Compound & System & Theory & Remark & log10 of the equilibrium fractional coverage by the intact molecule at 250 °C, ignoring reactions \\
\hline
amorphous Al2O3 with 7.2 OH per nm² & trimethylaluminium adsorbed on a full inhibitor layer of aniline (bound by aniline + OH* → C6H6N* + H2O; 4.5 per nm²), less one molecule per cell,, 1.11 nm² cell, gas at 10 Pa & transition-state theory on HSE06-D3(BJ)//r2SCAN+rVV10 & not checked against measurements; one patch of a glass that a learned potential made; the slab has a lower form; with estimated vibrations & -3.0 \\